Calculated properties

tetragonal AgAlMg$_{14}$ (space group #123) by r²SCAN => Ag-site V$_{zz}$ 1.97 ×10²¹ V/m², Ag quadrupolar asymmetry parameter η$_{Q}$ 0.00, Al-site V$_{zz}$ 0.50 ×10²¹ V/m², Al quadrupolar asymmetry parameter η$_{Q}$ 0.00, magnitude of e²qQ/h at the Al site 1.77 MHz, highest pure quadrupole resonance frequency of aluminum 0.530 MHz
trigonal Cd$_{2}$Sb$_{2}$Sr (space group #164) by r²SCAN+rVV10 => Sr-site V$_{zz}$ 0.53 ×10²¹ V/m², Sr quadrupolar asymmetry parameter η$_{Q}$ 0.00, magnitude of e²qQ/h at the Sr site 3.92 MHz, highest pure quadrupole resonance frequency of strontium 0.654 MHz, Cd-site V$_{zz}$ 1.28 ×10²¹ V/m², Cd quadrupolar asymmetry parameter η$_{Q}$ 0.00
cubic AlFe$_{6}$Sc$_{12}$ (space group #204) by r²SCAN => Al-site V$_{zz}$ 0.00 ×10²¹ V/m²
monoclinic AgNb$_{13}$O$_{33}$ (space group #5) by r²SCAN => Ag-site V$_{zz}$ 13.1 ×10²¹ V/m², Ag quadrupolar asymmetry parameter η$_{Q}$ 0.23